Computed values

| compound | symmetry | theory | result |
|---|---|---|---|
| BaMg2RhZn | P4/mmm, no. 123 | r²SCAN | shortest Rh–Zn bond length 2.51 Å; shortest Mg–Rh bond length 2.52 Å; shortest Ba–Mg bond length 3.55 Å |
| Rh3B | Imm2, no. 44 | r²SCAN | shortest Rh–B bond length 2.10 Å |
| Gd2MgSe4 | Fd-3m, no. 227 | r2SCAN+rVV10 | shortest Mg–Se bond length 2.60 Å; shortest Gd–Se bond length 2.88 Å |
| Cu3Al | P4/mmm, no. 123 | r²SCAN | smallest copper–copper separation d_min 2.49 Å; shortest Cu–Al bond length 2.53 Å |
| tetragonal Mn2NiGa | I-4m2, no. 119 | r²SCAN | shortest Mn–Ga bond length 2.59 Å; smallest manganese–manganese separation d_min 2.59 Å; shortest Mn–Ni bond length 2.59 Å |
| Sr2CeNpN4 | P2/m, no. 10 | r²SCAN | shortest Np–N bond length 2.39 Å; shortest Ce–N bond length 2.44 Å; shortest Sr–N bond length 2.71 Å |
| Cs2B6H6 | Fm-3m, no. 225 | r²SCAN | shortest B–H bond length 1.20 Å; shortest Cs–H bond length 3.39 Å |
| Tl3Y2PuTe6 | C2/m, no. 12 | r2SCAN+rVV10 | shortest Y–Te bond length 3.09 Å; shortest Pu–Te bond length 3.13 Å; shortest Tl–Te bond length 3.41 Å |